At the GGA-PBEsol level, PrIr₃B [Cm] shows a K0 of 232 GPa.
According to r2SCAN meta-GGA, LiMnIrSb [F4̄3m] has a K0 of 134 GPa.
At the r2SCAN meta-GGA level, CsLa₁₂Zn₆Ge₅AsO₁₃ [P2₁/m] shows a K0 of 82 GPa.
At the r2SCAN meta-GGA level, Cu24Ge7Se [Imm2] shows a K0 of 138 GPa.